First-principles data

HSE06 run on In₃GaP₂Sb₂ [Pm], Al_In (site 1 of 3), substituted fraction x = 1/12 finished: density of states within about 0.4 eV of the Fermi energy = 0.049 states/eV per atom
PBEsol run on Cu₃Al [Pmmn], Ge_Cu (site 1 of 2), substituted fraction x = 1/24 finished: density of states within about 0.4 eV of the Fermi energy = 0.287 states/eV per atom